First-principles data

formula	symmetry	theory	result
ZrY3Na3S8	R-3m, rhombohedral	DFT-HSE06	computed band gap 2.80 eV
TiFeNaO4	Pmc2_1, orthorhombic	r²SCAN+U	net moment 0.00 μB per atom
Ta2Ba3S7	Cmmm, orthorhombic	r²SCAN+rVV10	mean Bader charge (Ba) 1.50 e; mean Bader charge (Ta) 2.03 e; mean Bader charge (S) -1.22 e
CsRuS2O8	R-3, rhombohedral	r²SCAN shifted to the HSE06 gap	refractive index at 589 nm (across c) 1.79; refractive index at 589 nm (along c) 1.75